First-principles data

CsKPtP$_{2}$ (Pmma) | DFT (r2SCAN) | atomic volume 31 Å³/atom
Cs$_{2}$NaGaF$_{6}$ (C2/m) | DFT (r2SCAN) | atomic volume 21 Å³/atom
Ba$_{2}$Ag$_{4}$PbS$_{5}$ (R$\bar{3}$m) | hybrid DFT (HSE06) | net magnetic moment μ 0.0 Bohr magnetons per atom
Ra2ThSbO6 (R-3) | DFT (r2SCAN) | ΔH$_{f}$ -2.8 eV atom⁻¹
Cs$_{2}$FeCl$_{4}$ (Imma) | r2SCAN+U+rVV10 | net magnetic moment μ 0.0 Bohr magnetons per atom
CoFe4GaO8 (P2/m), transition: Curie | r2SCAN+U fit to orders | MFA Curie temperature from a fit to different magnetic orderings 299 K | θ$_{CW}$ (fit to energies of magnetic configurations) -104 K | spin-wave bandwidth (total-energy mapping method) 96 meV | spin-wave stiffness constant from a fit to the energies of magnetic configurations 67 meV Å²
YNi$_{2}$Zn$_{7}$ (Cmmm), ISPIN = 1 | DFT (r2SCAN) | ΔH$_{f}$ -0.2 eV atom⁻¹
Rb$_{2}$Sr$_{2}$U$_{2}$O$_{9}$ (P$\bar{3}$m1) | r2SCANh | net magnetic moment μ 0.0 Bohr magnetons per atom
Rb$_{2}$HfO$_{3}$ (Cmcm) | DFT (r2SCAN) | ΔH$_{f}$ -2.7 eV atom⁻¹
barium metatantalate (C2/m) | DFT (r2SCAN) | net magnetic moment μ 0.0 Bohr magnetons per atom
Zr2Fe (I4/mcm) | DFT (r2SCAN) | largest site-resolved magnetic moment 2.26 μB | magnetisation μ$_{0M}$ 0.32 T | spin polarization ratio at the Fermi energy (absolute value) 28 %
Co3Si (P63/mmc), double counting: fixed, kelvin: 600 | PBEsol+DMFT at 600 K with a fixed double counting | percentage of magnetic-ion-derived states at the poorer edge of the DMFT gap E$_{g}$, reported as 0 if E$_{g}$ is zero or set by a wide band 0.0 %